First-principles data

Formula; Case; Theory; Result
initially bare Mo(110), then modified (added S: 14.3 per nm²); recoil ejection of S from the surface, kick along the outward normal to the S atom, which has 1 S-Mo bond to the surface and is outermost, 0.84 nm² cell at 0 K, one trajectory after a recoil of 6.231 eV; r²SCAN molecular dynamics; "restoring force on S at 8.89 fs 3.45 eV/Å; restoring force on S at 19.31 fs 2.64 eV/Å; restoring force on S at 31.59 fs 2.00 eV/Å; restoring force on S at 45.98 fs 1.48 eV/Å; restoring force on S at 65.74 fs 1.01 eV/Å; restoring force on S at 92.46 fs 0.54 eV/Å"
S-modified Cu(110) (16.7 S nm⁻² added to the bare surface); recoil ejection of S from the surface, individual trajectory of sulfur recoiling perpendicularly outward from the very top of the slab, initial kinetic energy 5.734 eV, 4 S–Cu bonds to the surface, 0 K, 0.72 nm² cell; r²SCAN molecular dynamics; restoring force on S at 129.6 fs 0.26 eV/Å